First-principles data

reaction Ru(cyclo[CH2CHCHCHCHCH])(PhEt)* → Ru(PhEt)* + cyclo[CH2CHCHCHCHCH]* on Ru(10-15), PhEt: ethylbenzene
functional: harmonic transition-state theory on optB88-vdW//rev-vdW-DF2
remark: the same calculation in rev-vdW-DF2 missed its lab check on barriers; the barrier may be far too high, as the path may not begin at the reactant's lowest pose; no saddle, as the path falls straight to the products
base-10 logarithm of the forward reaction rate constant in s⁻¹ at 200 °C: 8.6
base-10 logarithm of the forward reaction rate constant in s⁻¹ at 300 °C: 9.4
base-10 logarithm of the forward reaction rate constant in s⁻¹ at 400 °C: 9.9
log10(k_rev/s⁻¹) at 300 °C, per site at unit coverages: 1.6

gas-phase MoOF4···Si(OCH3)(OSiH3)3 reactant complex leading to MoO(OSi(OSiH3)3)F3 + CH3F, singlet; second reactant: a molecular model of a methoxy group; surface modeled: silica
functional: ωB97M-V//ωB97X-D3(BJ)
remark: not checked against measurements
enthalpy change from the free reactants at 298 K: -79.2 kJ/mol

non-crystalline InGaZnO4, Zn atom (bonded to 4 O; 3.24 Å from the defect) at an O vacancy holding one H (charge -1; as H on metal; the missing O was bonded to 2 Ga and 1 Zn; nearest metals Ga at 1.6 Å, Zn at 1.6 Å, Ga at 1.9 Å, Zn at 3.6 Å and Ga at 3.8 Å)
functional: HSE06 on r2SCAN geometries
remark: such values missed their lab check; a learned potential made the glass; metals trap two of the electrons, and in HSE06 such forms are almost never as stable as charge +1; includes a lasting rearrangement of the glass
zinc-67 quadrupolar coupling C_Q: 30.5 MHz

gas-phase reaction Ag(dmae) → Ag + dmae, dmae: 2-dimethylaminoethoxo
functional: a collision-limit estimate on PBE0-D3(BJ)
remark: not checked against measurements
log10 of an upper bound on the high-pressure rate constant in s⁻¹ at 200 °C: -3.5
log10 of an upper bound on the high-pressure rate constant in s⁻¹ at 300 °C: 0.1
log10 of an upper bound on the high-pressure rate constant in s⁻¹ at 400 °C: 2.6

2×1-reconstructed clean Si(001), reaction SiH3Cl(g) → SiH2Cl* + H* (dissociative adsorption) at neighbouring atoms of two dimers in one row (bare Si and bare Si), 2.36 nm² cell
functional: transition-state theory on r2SCAN+rVV10
remark: this method missed its lab check on barriers; the path was followed in a higher electronic state
base-10 logarithm of the per-site rate (s⁻¹, per free site) of barrier crossing from the gas at 1 Torr and 400 °C: 2.6
base-10 logarithm of the per-site rate (s⁻¹, per free site) of barrier crossing from the gas at 1 Torr and 600 °C: 2.5
base-10 logarithm of the per-site rate (s⁻¹, per free site) of barrier crossing from the gas at 1 Torr and 800 °C: 2.5
base-10 logarithm of the per-site rate (s⁻¹, per free site) of barrier crossing from the gas at 1 Torr and 1000 °C: 2.5
log10 of the rate coefficient in s⁻¹ for crossing the barrier out of the adsorbed state at 400 °C: 10.1
log10 of the rate coefficient in s⁻¹ for crossing the barrier out of the adsorbed state at 600 °C: 10.7

NH2-terminated α-cristobalite SiO2(101) (4.9 NH2/nm²), band of the Si-N stretch of NH2 bonded to Si (mixed with the motion of the slab's own bonds; rock of NH2 bonded to Si; 2 modes per cell) at the reacting site before the step N-H* + HfCl4 → N-HfCl3* + HCl, 1.6 nm² cell
functional: HSE06-D3(BJ)
remark: not checked against measurements; one of several forms of this termination
IIR per cell (E ⊥ surface): 150 km/mol

monoclinic HfO2, Hf vacancy (V_Hf), charge -3, spin 1/2, about C1 symmetry, nucleus: Hf with 7 O at 2.05 to 2.25 Å, 4.05 Å from the atom with the most spin
functional: HSE
remark: this charge is never the stable one; the isotropic part lacks core polarization
principal component of A(¹⁷⁷Hf) with the smallest absolute value: 9.03 MHz
¹⁷⁷Hf principal hyperfine coupling constant (middle by magnitude): 9.16 MHz
¹⁷⁷Hf principal hyperfine coupling constant (largest in magnitude): 16.5 MHz

process WHCl4(g) + e⁻ → WHCl3(g) + Cl⁺(g) + 2e⁻
functional: B2GP-PLYP-D3(BJ)//ωB97X-D3(BJ)
remark: not checked against measurements
thermodynamic threshold (T = 0 K): 15.88 eV

Ge, C-H pair (C_Ge–H_i), in its lowest form at each charge
functional: DD-r2SCAN
relaxation volume (charge state -1, electron reservoir at the VBM): -14.7 Å³
ΔV_rel (q = -1, EF = EC): -22.5 Å³
slope of defect formation energy vs. (001) biaxial tensile strain, charge state -1, Fermi level at VBM: 88 meV/%
minimum ∂E_form/∂ε over orientations, uniaxial tension along [110] with lateral relaxation, charge state -1, Fermi level at Ev: -9 meV/%
upper limit over orientations of the formation energy vs. tensile strain slope, uniaxial stress along [110], charge -1, Fermi energy at the valence band edge: 96 meV/%

porous methylated silica glass (SiCOH) containing two CH3 groups per three Si (modeled by Si27C18O45H54), reaction Si-O + H2 → Si-H + H-O of one molecule with one Si-O bond, at one 1.62 Å bond picked for a low transition state, with the attacked Si bonded to 3 O and 1 C, and the leaving O to 2 Si at an angle of 136° to the bond
functional: r2SCAN+rVV10
remark: the glass is a bond-switching model
zero-point correction ΔE_ZPE for the intact molecule adjacent to the bond before reaction (vs. isolated molecule and pristine glass): 0.04 eV
zero-point energy (ZPE) contribution to the transition state energy, referenced to the isolated molecule and the empty glass: 0.12 eV
ZPE correction to ΔE_rxn (relative to the separated gas molecule and glass): 0.24 eV

Si-terminated CoSi2(111) with one Co atom 3.8 Å below the surface replaced by Ir
functional: rev-vdW-DF2
remark: this method missed its lab check on pure metals; the thin clean slab is slightly more stable with its upper planes slid
incorporation energy of Ir in place of Co with respect to crystalline Ir and ferromagnetic crystalline Co: 0.18 eV

reaction C2* → 2 C* on Sc/Si-terminated ScSi(010) (axes c < a < b)
functional: rev-vdW-DF2
remark: not checked against measurements
reaction energy with each species adsorbed separately: 1.30 eV

the first transition state in the aqueous cleavage of the Si-N bond of Si(NHSiH3)2(OH)-NHSiH3 (a cluster model of silicon nitride) by water (helped by ethylenediamine), 3 further explicit waters, etchant at 1 mol/L, associative path; at this point: Si-O forms
functional: B3LYP-D4/C-PCM
length of the Si–N bond to the leaving group: 1.722 Å
abs(ν_imag): 66 cm-1
r(Si–O, forming): 2.467 Å
attack angle relative to the bond to the leaving group: 79 degrees

zinc-blende Si0.5Ge0.5, Ge self-interstitial (Ge_i), an ordered alloy, in its lowest form at each charge
functional: HSE
remark: the same atoms are lower as another defect; not checked against measurements
hydrostatic strain-induced shift in formation energy for charge state q = 0 at ΔV/V = -1.5%: 144 meV
hydrostatic strain-induced shift in formation energy for charge state q = 0 at ΔV/V = +1.5%: -141 meV
formation energy relative to the unstrained crystal at -2% biaxial strain in the (001) plane, most stable orientation, defect charge 0: 206 meV
formation energy relative to the unstrained crystal at +2% biaxial strain in the (001) plane, most stable orientation, defect charge 0: -312 meV
formation energy at -1% strain under [110] uniaxial stress relative to the unstrained crystal, charge state 0, energetically most favourable orientation: 21 meV
formation energy at +1% strain under [110] uniaxial stress relative to the unstrained crystal, charge state 0, energetically most favourable orientation: -124 meV

gas-phase dissociative ionization e⁻ + Ru(C6H6)(chd) → Ru(C6H6) + chd⁺ + 2 e⁻, chd: 1,3-cyclohexadiene
functional: ωB97M-V//ωB97X-D3(BJ)
remark: not checked against measurements; the double hybrid and the other functionals disagree
thermodynamic threshold (T = 0 K): 11.31 eV

freestanding (001)-oriented Hf0.5Zr0.5O2 thin film 6 cation layers thick, cut from the ferroelectric orthorhombic Pca2_1 phase, polar axis c, Hf and Zr in alternate planes, 1×2 cell, with 1 × (O²⁻ added on the positive face and O²⁻ taken off on the negative face) per 53 Å² cell
functional: r2SCAN+rVV10
remark: not checked against measurements; it may have no barrier to the lower form; only metastable
bulk-normalized polar displacement at the slab center (component along the bulk polarization): 110 %
magnitude of the in-plane relative cation–anion displacement in the middle of the slab: 0.014 Å
cation off-centring towards the positive face, measured relative to the anions at the film centre: 0.317 Å